First-principles data

## MoPb2O4 (P21/c)
r2SCAN+U results
shear modulus: 14 GPa
tensile modulus: 38 GPa

## GaBeBO4 (I212121)
r2SCAN, quasi-harmonic to first order results
r2SCAN-calculated average linear thermal expansivity at T = 300 K: 3.2 ×10⁻⁶ K⁻¹
r²SCAN mean coefficient of linear thermal expansion (CLTE) between 300 and 1000 K: 5.6 ×10⁻⁶ K⁻¹
r2SCAN-calculated mean Grüneisen constant at 300 K: 0.67
isochoric temperature derivative of pressure at 300 K from r2SCAN: 1.92 MPa/K

## CdIn3AsSe4 (R3m)
HSEsol results
V/N: 30.3 Å³/atom

## Ni2Sr3O5 (Immm)
r2SCAN+U results
formation energy from the elements: -2.23 eV/atom

## Ga4SbSi3P3N12 (P-43n), (110) surface
r²SCAN results
surface energy σ: 1.87 J m-2

## Nb2MgN3 (P63/mcm), gap: HSE06, wavelength: 248, period: 100, width: 30, height: 150
PBEsol, with independent particles results
real part of the film's complex refractive index at 248 nm: 2.85
k_film(248 nm): 1.64

## In2Ni3SbO8 (R-3m)
r²SCAN results
remark: the magnetic order is undecided
magnetization M: 0.41 μ_B/atom

## RhCoP (F-43m), (100) face, non-spin-polarized
r²SCAN results
workfunction: 4.98 eV

## Ti2PbBaO6 (R3m)
r2SCANh results
remark: without LO-TO splitting
highest phonon wavenumber at q = 0 (without LO–TO splitting): 812 1/cm

## Pt4ZnS5 (I-4m2)
r²SCAN results
magnetization M: 0.00 μ_B/atom

## CaSb2Te4 (R-3m), temperature: 600, bands: hse06, carriers: holes, doping: 19
AMSET without the carriers' screening of phonons (r2SCAN's bands fitted to HSE06's, with spin-orbit coupling) results
p-type carrier mobility at 600 K computed with AMSET: 24 cm²/Vs
hole drift mobility along the second-best axis at T = 600 K from AMSET: 31 cm²/Vs
Fröhlich scattering fraction for holes in the impurity-free crystal at 600 K: 94 %
intrinsic hole–polar-phonon scattering rate at 600 K: 138.3 per ps
hole mobility at p = 10¹⁹ cm⁻³ and 600 K (AMSET): 21 cm²/Vs
electrical conductivity σ computed with AMSET for 10¹⁹ cm⁻³ hole doping at 600 K: 34 S/cm

## Mo2Sc2C3 (C2/m), spin-orbit: if heavy
linear response in r2SCAN results
electron-phonon coupling constant: 0.30

## SnTiCl6 (R3), (01-12) face
r2SCAN+rVV10 results
remark: may be polar
surface energy σ: 0.24 J m-2

## SnSb4As3 (R3m)
r2SCAN, from the Fermi surface results
mean intraband plasma frequency: 2.99 eV

## CdSb2Se2S2 (Pnma), (001) face
r2SCAN+D4 results
surface energy σ: 0.28 J m-2

## MgCdC2N4 (R-3m)
HSE results
calculated smallest direct gap: 4.50 eV
D_calc: 3.70 g/cm³
signed distance to the hull of all other phases (positive above): 70 meV per atom

## MgH2 (P42/mnm), temperature: 300
Boltzmann equation in PET-MAD, on a structure that the potential relaxed and DFT didn't results
direction-averaged lattice thermal conductivity at 300 K from the phonon BTE with a machine-learning interatomic potential: 36.54 W/mK
κph at 300 K along the most thermally conductive direction, from the BTE using a machine learning potential (MLP): 45.03 W/mK
lattice thermal conductivity along the least conductive direction at 300 K (BTE, machine-learned potential): 32.29 W/mK
highest-to-lowest directional ratio of lattice thermal conductivity κl at 300 K obtained by solving the BTE with a machine learning potential (MLP): 1.39
mean phonon thermal conductivity κph at 300 K for isotopically pure material (Boltzmann transport, machine-learned force field): 42.18 W/mK
mean ratio of phonon linewidth to phonon frequency at 300 K from the Boltzmann equation with MLIP force constants: 1.01 %

## Mn2BaOTe2 (Imm2)
r²SCAN results
highest magnetic moment on any atom: 3.70 μB
saturation magnetization: 0.00 T
energy gain of the FM state over the most stable alternative spin configuration: -119 meV per magnetic atom

## Ba3BN3 (P212121)
a learned potential, on a structure that the potential relaxed and DFT didn't results
mean atomic volume of the structure optimised with a machine-learned potential and not with DFT: 21.00 Å³/atom
energy of formation ΔEf from a machine-learned interatomic potential at the geometry optimized with that potential rather than DFT: -0.915 eV/atom
energy relative to competing phases from a machine-learning potential, on a geometry optimized with the potential but not with DFT: 34 meV per atom

## 1T-IrTe2
optB88-vdW results
magnetization M: 0.00 μ_B/atom

## Hf4C3Br2 (P-3m1)
r²SCAN results
magnetization M: 0.00 μ_B/atom

## RuCr (Pmma)
r²SCAN results
formation energy from the elements: 0.13 eV/atom

## ZnAg2SiTe4 (Pmn21)
HSE results
calculated bandgap: 1.08 eV

## Na3GaP2 (Ibam)
Meep, on r2SCAN+rVV10 with the gap of HSE06 results
WGP ER (λ = 248 nm): 38.5 dB
wire-grid polarizer transmittance at 248 nm: 43 %